At the PET-OMAD-S (machine-learned potential) level, Sn2Mo2LaC (P4/mmm, no. 123) shows a frequency of the lowest Γ-point optical mode (negative values denote imaginary frequencies) of -64.09 1/cm.